Calculated properties

According to r²SCAN on HSE06 geometries, P substituting for N in beta-trisilicon tetranitride (-1 charge state, spin-1/2, at the N site with 3 Si neighbors at an average distance of 1.74 Å, near-C1 symmetry) (remark: this charge is never the stable one) has a total nitrogen spin population of 0.36 electrons, a total phosphorus spin population of 0.01 electrons and a total silicon spin population of 0.64 electrons.
According to DD-PBE0 on HSE06 geometries, Ti substituting for Si in Si₂N₂O (disilicon dinitride oxide) in Cmc2₁, orthorhombic (q = -1, S = 1/2, approximately C1 symmetry) has a total nitrogen spin population of 0.07 electrons, a total oxygen spin population of 0.02 electrons, a total silicon spin population of 0.04 electrons and a total titanium spin population of 0.88 electrons.
According to PBEsol on HSE06 geometries, a defect pair of an O vacancy and N substituting for O in ZnO (zinc monoxide) (0 charge state, S = 1/2, symmetry close to Cs) (remark: this charge is never the stable one) has a total nitrogen spin population of 0.07 electrons, a total oxygen spin population of 0.38 electrons and a total zinc spin population of 0.55 electrons.